Computed values

With MGGAC, we obtain for a (100)-oriented film of magnesium tin nitride (~9 Å slab cut parallel to {10-10} of the hexagonal parent structure, with Pb occupying the outermost Sn sites) a CBM depth below vacuum of 4.73 eV.
Calculations on the (100) face of Pb4CdS5 [Immm] (thickness t = 8.2 Å) with HSE06 (remark: doubtful: the cells may differ in a second way, such as a distortion that only some of them made, so their differences needn't come from the stated change) yield a CBM depth below vacuum of 3.05 eV.
With r²SCAN, we obtain for the (010) face of CdZn3Se2Te2 [Cm] (thickness t = 8.4 Å) a CBM depth below vacuum of 3.56 eV.
Calculations on a neutral Se vacancy in a sheet of Sb2SSeTe (20-atom cell) with PBEsol yield a CBM depth below vacuum of 4.33 eV.